First-principles data

hexagonal MgCo6Ge3Si3 (P-6m2), -1.2% equibiaxial strain in (0001) by DFT (PBEsol) → density of states within about 0.4 eV of the Fermi level 0.542 states/eV per atom
trigonal RuNb4VN6 (P3m1) by DFT (PBE) → density of states within about 0.4 eV of the Fermi level 0.539 states/eV per atom